PBEsol run on rhombohedral Sc2InAlN4 (R-3m), ε_biax = +2.4% in the (0001) plane finished: m_e* = 0.54 mₑ
mBJ run on monoclinic CdZnW2O8 (P2) finished: m_e* = 2.89 mₑ
vdW-DF run on trigonal CdZn3S3Se (P3m1) finished: m_e* = 0.13 mₑ
LDA run on orthorhombic CsNaGeAs2 (Ima2) finished: m_e* = 0.17 mₑ
LAK run on SnGe3S4 (Pm) finished: m_e* = 0.27 mₑ
PBE run on trigonal YGe2SbTe5 (P3m1), under an applied pressure of 1 GPa finished: m_e* = 0.25 mₑ
PBEsol run on trigonal Ba2SrSi6N2O12 (P3), under an applied pressure of 3 GPa finished: m_e* = 0.48 mₑ
PBE run on rhombohedral PbB2SnO6 (R-3) finished: m_e* = 0.51 mₑ
LDA run on TiBr2, isolated sheet, uniaxially strained by +1.2% along a shortest lattice vector (remark: doubtful: the gap is so narrow that the bands may be inverted) finished: m_e* = 1.27 mₑ
PBEsol run on orthorhombic Ba3ZrTi2O9 (Cmm2), ε_biax = +1.6% in the (100) plane finished: m_e* = 0.64 mₑ
PBEsol run on Ba3HfSnO7 (I4mm) finished: m_e* = 0.51 mₑ
r2SCAN+D3(BJ)-ATM run on orthorhombic Mg2CdZn2Se5 (Imm2) finished: m_e* = 0.16 mₑ